Simulation summary

- VCu [Pm-3m]: GGA-PBEsol density of states within about 0.2 eV of the Fermi energy 1.053 states/eV per atom, Fermi velocity averaged over the Fermi surface 2.146 10⁵ m/s
- Bi3SbSe2Te4 [Pm, No. 6]: HSE06+D3(BJ) E_f -0.3 eV atom⁻¹
- ordered Zr0.5Ti0.5Te2 [C2/m, No. 12], at 1 GPa: rVV10 density of states within about 0.2 eV of the Fermi energy 0.410 states/eV per atom
- In3PtLa [I4mm, No. 107], +1% biaxial strain in the (001) plane: HISS cell volume per atom 25 Å³/atom
- MgHg2Se2Te [Immm, No. 71]: GGA-PBEsol cell volume per atom 24 Å³/atom
- NiIrTiGe [I-4m2, No. 119]: GGA-PBEsol (remark: without LO-TO splitting) highest optical phonon frequency at Γ 283 cm-1
- MgBe3Se3Te [Pmm2]: GGA-PBEsol effective mass of electrons 0.35 mₑ
- SrIr3B2 [P6/mmm]: BLYP density of states within about 0.2 eV of the Fermi energy 0.169 states/eV per atom